According to r2SCAN+rVV10, Ti5CuAl4 [P4/mmm] has a density of states N(E) averaged over approximately E_F ± 0.4 eV of 0.816 states/eV per atom.